Calculated properties

Formula	Symmetry	Method	Result
ordered MoTe₀.₅S₁.₅	P3m1, No. 156	r2SCAN+rVV10	⟨V_Bader⟩(Mo) 13.3 Å3; ⟨V_Bader⟩(Te) 26.5 Å3; ⟨V_Bader⟩(S) 21.7 Å3
HfTaC	Pnma, No. 62	r²SCAN	⟨V_Bader⟩(Hf) 15.0 Å3; ⟨V_Bader⟩(Ta) 17.3 Å3; ⟨V_Bader⟩(C) 12.5 Å3